DFT results

Formula, Space group, Case, Theory, Remark, Energy of substitution [eV]
AuSb2, Pa-3, "Ag substituting for Au, 1 in 8", r2SCAN meta-GGA, -, 0.6
ordered Ge0.25Si0.75O2, Pmmm, "substitutional In impurity at the Si site (In(Si)) (site 2 of 3), 1 of 12 replaced", DFT-LDA, doubtful: it includes the strain energy of another functional's geometry, 6.9
LaAgHf2O6, Pmn21, "substitutional Cl impurity at the O site (Cl(O)) (site 3 of 4), 1 of 24 replaced", r²SCAN+D3(BJ)-ATM, doubtful: it includes the strain energy of another functional's geometry, 4.7
Ti2WMoSi4, Pmm2, "Zr substituting for Ti (next to 6 Si, 2 Ti and 4 W), 1 in 8", MACE-MPA-0 (machine-learned potential), doubtful: it relaxed to a cell whose proportions differ from the given one's by over 8%, 0.0
TiTaSi4, C2, "substitutional W impurity at the Ti site (W(Ti)), 1 of 5 replaced", DFT (PBEsol), -, 2.1
SiGe, I-4m2, "B substituting for Si (next to 2 Ge and 2 Si), 1 in 15", DFT-LDA, -, 0.8
NaZnSb, P4/nmm, "substitutional Ga impurity at the Zn site (Ga(Zn)), 1 of 8 replaced", DFT-LDA, doubtful: it includes the strain energy of another functional's geometry, 0.0
PbGe, F-43m, "substitutional Sb impurity at the Ge site (Sb(Ge)), 1 of 16 replaced", DFT (PBE), -, -0.1
Al6PAs3Sb2, P1, "Sn substituting for As (site 3 of 3), 1 in 6", DFT (PBEsol), doubtful: it includes the strain energy of another functional's geometry, 2.0
ordered In0.75Ga0.25Te0.5Se0.5, P3m1, "substitutional Cd impurity at the In site (Cd(In)) (next to 1 In and 3 Te), 1 of 12 replaced", r²SCAN+rVV10, doubtful: it includes the strain energy of another functional's geometry, 0.8
ordered W0.5Mo0.5SeTe, P3m1, "substitutional Cl impurity at the Se site (Cl(Se)) (next to 3 Mo), 1 of 8 replaced", PET-OMat-S (machine-learned potential), doubtful: it includes the strain energy of another functional's geometry, 0.2
Sb2S3, R-3m, "substitutional As impurity at the S site (As(S)) (3-fold site), 1 of 21 replaced", DFT-LDA, -, 0.9
SnGe5, P3m1, "substitutional In impurity at the Sn site (In(Sn)), 1 of 4 replaced", LAK, doubtful: it includes the strain energy of another functional's geometry, 0.2
ordered AlP0.75As0.25, Amm2, "substitutional Sn impurity at the Al site (Sn(Al)) (next to 1 As and 3 P), 1 of 16 replaced", DFT-LDA, -, 1.8
cubic perovskite CsCdF3, -, "substitutional In impurity at the Cd site (In(Cd)), 1 of 7 replaced", MACE-MPA-0 (machine-learned potential), -, -0.9
ordered NbAs0.75P0.25, Cm, "substitutional C impurity at the P site (C(P)), 1 of 6 replaced", PET-OMAD-S (machine-learned potential), -, 2.4